Crystal, Symmetry, Case, Functional, Remark, Result
TaS₂, -, 2D slab, PW91, -, WF 5.15 eV
Na2ClI, R-3m, -, LDA, without LO-TO splitting, ω_max(Γ) 203 1/cm
rhombohedral PtAgRu₃, R3m, -, GGA-PBE, -, D(E) averaged from about 0.2 eV below to about 0.2 eV above EF 1.124 states/eV per atom
BiSbSeTe2, -, "sheet, +4.5% uniaxial strain in its plane, at right angles to a shortest lattice vector, other dimensions held", r²SCAN, -, mean nearest-neighbor separation 3.023 Å; height difference Δz between the highest and lowest atoms 7.013 Å; minimum distance from Sb to its nearest neighbors 2.988 Å; longest Sb bond length in the first coordination shell 3.126 Å
orthorhombic ordered Ge₀.₅Si₀.₅O₂, Cmmm, +2% uniaxial deformation along [001], GGA-PBEsol, -, unit-cell parameter a 6.039 Å; lattice parameter b 6.108 Å; cell length c 2.851 Å; D_calc 5.202 g cm⁻³; mean nearest-neighbor separation 1.818 Å; minimum distance from O to its nearest neighbors 1.792 Å
BAlN2, P-4m2, -, RPBE, -, total energy with respect to the Cm structure 7.16 meV per atom
rhombohedral ordered Mg₀.₅Zn₀.₅O, R3̄m, "ε = -3% along [0001], all other strain components zero", GGA-PBEsol, without LO-TO splitting, ω_max(Γ) 555 1/cm
BaCaYAsO6, F-43m, -, HSE06@PBE, -, calculated electronic band gap 5.17 eV